{"formula": "Y₂HfIr₄Si₃", "sg": "P4̄m2", "xc": "DFT-r2SCAN", "avg. Bader vol. (Y) [Å³]": 14.6, "avg. Bader vol. (Hf) [Å³]": 13.4, "avg. Bader vol. (Ir) [Å³]": 23.9, "avg. Bader vol. (Si) [Å³]": 12.5}
{"formula": "CaHg₂", "sg": "P6/mmm", "xc": "DFT-r2SCAN", "avg. Bader vol. (Ca) [Å³]": 14.9, "avg. Bader vol. (Hg) [Å³]": 30.4}
{"formula": "Y7SbS5", "sg": "Cmcm", "xc": "DFT-r2SCAN", "avg. Bader vol. (Y) [Å³]": 17.1, "avg. Bader vol. (Sb) [Å³]": 42.1, "avg. Bader vol. (S) [Å³]": 27.2}
{"formula": "Ca₂FeAsO₆", "sg": "P4mm", "xc": "r²SCAN+U", "avg. Bader vol. (Ca) [Å³]": 12.2, "avg. Bader vol. (Fe) [Å³]": 8.1, "avg. Bader vol. (As) [Å³]": 6.5, "avg. Bader vol. (O) [Å³]": 13.4}
{"formula": "SD-Li₂PO₂N", "xc": "DFT-r2SCAN", "avg. Bader vol. (Li) [Å³]": 3.0, "avg. Bader vol. (P) [Å³]": 3.0, "avg. Bader vol. (O) [Å³]": 16.1, "avg. Bader vol. (N) [Å³]": 15.9}
{"formula": "V₄InGeC₂", "sg": "P6̄m2", "xc": "DFT-r2SCAN", "avg. Bader vol. (V) [Å³]": 9.5, "avg. Bader vol. (In) [Å³]": 21.5, "avg. Bader vol. (Ge) [Å³]": 18.3, "avg. Bader vol. (C) [Å³]": 11.0}
{"formula": "Ba₂Ir₇O₁₈", "sg": "P1̄", "xc": "DFT-r2SCAN", "avg. Bader vol. (Ba) [Å³]": 22.1, "avg. Bader vol. (Ir) [Å³]": 11.8, "avg. Bader vol. (O) [Å³]": 11.2}
{"formula": "LiInAs", "sg": "P-3m1", "xc": "DFT-r2SCAN", "avg. Bader vol. (Li) [Å³]": 3.8, "avg. Bader vol. (In) [Å³]": 26.8, "avg. Bader vol. (As) [Å³]": 38.0}
{"formula": "SnGeTe₂", "sg": "R3̄m", "xc": "r²SCAN+rVV10", "avg. Bader vol. (Sn) [Å³]": 25.2, "avg. Bader vol. (Ge) [Å³]": 20.6, "avg. Bader vol. (Te) [Å³]": 35.0}
{"formula": "ScIrGa₃", "sg": "Pm3̄m", "xc": "DFT-r2SCAN", "avg. Bader vol. (Sc) [Å³]": 11.0, "avg. Bader vol. (Ir) [Å³]": 22.2, "avg. Bader vol. (Ga) [Å³]": 15.8}
{"formula": "Pd₉Cu₂Ag", "sg": "P4/mmm", "xc": "DFT-r2SCAN", "avg. Bader vol. (Pd) [Å³]": 15.3, "avg. Bader vol. (Cu) [Å³]": 11.2, "avg. Bader vol. (Ag) [Å³]": 14.7}
{"formula": "Li₄GaSbO₆", "sg": "C2", "xc": "DFT-r2SCAN", "avg. Bader vol. (Li) [Å³]": 3.0, "avg. Bader vol. (Ga) [Å³]": 6.9, "avg. Bader vol. (Sb) [Å³]": 8.7, "avg. Bader vol. (O) [Å³]": 13.7}
{"formula": "BaMgAl₃", "sg": "I4̄m2", "xc": "DFT-r2SCAN", "avg. Bader vol. (Ba) [Å³]": 27.9, "avg. Bader vol. (Mg) [Å³]": 8.5, "avg. Bader vol. (Al) [Å³]": 29.9}
{"formula": "La4Sn2N", "sg": "P21/m", "xc": "DFT-r2SCAN", "avg. Bader vol. (La) [Å³]": 27.0, "avg. Bader vol. (Sn) [Å³]": 48.6, "avg. Bader vol. (N) [Å³]": 16.1}
{"formula": "Cu₂NiSnSe₄ (copper nickel tin selenide)", "sg": "C2", "xc": "DFT-r2SCAN", "avg. Bader vol. (Cu) [Å³]": 14.9, "avg. Bader vol. (Ni) [Å³]": 14.6, "avg. Bader vol. (Sn) [Å³]": 22.0, "avg. Bader vol. (Se) [Å³]": 27.9}
{"formula": "MgTiRuRh", "sg": "F4̄3m", "xc": "DFT-r2SCAN", "avg. Bader vol. (Mg) [Å³]": 4.9, "avg. Bader vol. (Ti) [Å³]": 9.5, "avg. Bader vol. (Ru) [Å³]": 21.8, "avg. Bader vol. (Rh) [Å³]": 21.7}
{"formula": "Cs₅RbCl₆", "sg": "C2/m", "xc": "r²SCAN+rVV10", "avg. Bader vol. (Cs) [Å³]": 39.7, "avg. Bader vol. (Rb) [Å³]": 29.9, "avg. Bader vol. (Cl) [Å³]": 39.7}
{"formula": "Al₂AsS₄", "sg": "P4/nnc", "xc": "DFT-r2SCAN", "avg. Bader vol. (Al) [Å³]": 5.2, "avg. Bader vol. (As) [Å³]": 20.8, "avg. Bader vol. (S) [Å³]": 30.6}
{"formula": "ScCuSn", "sg": "P63mc", "xc": "DFT-r2SCAN", "avg. Bader vol. (Sc) [Å³]": 12.0, "avg. Bader vol. (Cu) [Å³]": 17.8, "avg. Bader vol. (Sn) [Å³]": 27.5}
{"formula": "Sc₂W₄Si₅", "sg": "Ibam", "xc": "DFT-r2SCAN", "avg. Bader vol. (Sc) [Å³]": 10.3, "avg. Bader vol. (W) [Å³]": 16.9, "avg. Bader vol. (Si) [Å³]": 15.8}
{"formula": "La2Pt3Cu", "sg": "Fmmm", "xc": "DFT-r2SCAN", "avg. Bader vol. (La) [Å³]": 20.8, "avg. Bader vol. (Pt) [Å³]": 25.2, "avg. Bader vol. (Cu) [Å³]": 16.1}
{"formula": "LaNi₅Ga₂", "sg": "Immm", "xc": "DFT-r2SCAN", "avg. Bader vol. (La) [Å³]": 20.3, "avg. Bader vol. (Ni) [Å³]": 13.7, "avg. Bader vol. (Ga) [Å³]": 13.9}
{"formula": "C₆H₁₈CoHgN₄Sb₂Se₅", "sg": "P1̄", "xc": "r²SCAN+rVV10", "avg. Bader vol. (N) [Å³]": 11.7, "avg. Bader vol. (H) [Å³]": 5.4, "avg. Bader vol. (Hg) [Å³]": 25.5, "avg. Bader vol. (Co) [Å³]": 12.0, "avg. Bader vol. (Sb) [Å³]": 27.2, "avg. Bader vol. (C) [Å³]": 7.6}
{"formula": "LiLuSe₂", "sg": "R3̄m", "xc": "DFT-r2SCAN", "avg. Bader vol. (Li) [Å³]": 4.0, "avg. Bader vol. (Lu) [Å³]": 14.3, "avg. Bader vol. (Se) [Å³]": 35.2}
{"formula": "YRh4CuGa2", "sg": "P4/mmm", "xc": "DFT-r2SCAN", "avg. Bader vol. (Y) [Å³]": 12.3, "avg. Bader vol. (Rh) [Å³]": 17.3, "avg. Bader vol. (Cu) [Å³]": 10.9, "avg. Bader vol. (Ga) [Å³]": 12.6}
{"formula": "Sr₃SiO", "sg": "Pnma", "xc": "r²SCAN+rVV10", "avg. Bader vol. (Sr) [Å³]": 20.1, "avg. Bader vol. (Si) [Å³]": 50.0, "avg. Bader vol. (O) [Å³]": 16.3}
{"formula": "Zn₃Al₉S₁₆", "sg": "R3m", "xc": "DFT-r2SCAN", "avg. Bader vol. (Zn) [Å³]": 13.3, "avg. Bader vol. (Al) [Å³]": 4.8, "avg. Bader vol. (S) [Å³]": 26.2}
{"formula": "Ti₁₀BSb₆", "sg": "P3̄1m", "xc": "DFT-r2SCAN", "avg. Bader vol. (Ti) [Å³]": 11.9, "avg. Bader vol. (B) [Å³]": 15.9, "avg. Bader vol. (Sb) [Å³]": 27.7}
{"formula": "β-thorium disilicide", "xc": "DFT-r2SCAN", "avg. Bader vol. (Th) [Å³]": 22.5, "avg. Bader vol. (Si) [Å³]": 19.4}
{"formula": "Mg₂RuH₄", "sg": "Cmcm", "xc": "DFT-r2SCAN", "avg. Bader vol. (Mg) [Å³]": 5.9, "avg. Bader vol. (Ru) [Å³]": 22.0, "avg. Bader vol. (H) [Å³]": 9.0}
{"formula": "BaRuRhAs₂", "sg": "I4̄m2", "xc": "DFT-r2SCAN", "avg. Bader vol. (Ba) [Å³]": 26.6, "avg. Bader vol. (Ru) [Å³]": 18.3, "avg. Bader vol. (Rh) [Å³]": 18.4, "avg. Bader vol. (As) [Å³]": 22.1}
{"formula": "BaZnO2", "sg": "Pnma", "xc": "DFT-r2SCAN", "avg. Bader vol. (Ba) [Å³]": 23.6, "avg. Bader vol. (Zn) [Å³]": 11.9, "avg. Bader vol. (O) [Å³]": 14.9}